Computed values

Q: What does r2SCAN meta-GGA give for PtCaO3 (Cmcm, #63) (temperature: 300 K)?
A: The phonon frequency below which 50% of the heat is carried is 103 1/cm and the phonon frequency below which 90% of the heat is carried is 252 1/cm.

Q: What does r2SCAN meta-GGA give for Zn2InSbO6 (R3) (at 600 K)?
A: The phonon frequency below which 50% of the heat is carried is 63 1/cm and the phonon frequency below which 90% of the heat is carried is 189 1/cm.

Task: estimate the r2SCAN meta-GGA result for SrCa2S3 (P-3m1) (at 300 K).
Answer: phonon frequency below which 50% of the heat is carried 89 1/cm and phonon frequency below which 90% of the heat is carried 177 1/cm

Task: estimate the r2SCAN meta-GGA result for Ti4ZrPb5O15 (Cmm2, #35) (temperature: 300 K).
Answer: phonon frequency below which 50% of the heat is carried 43 1/cm and phonon frequency below which 90% of the heat is carried 365 1/cm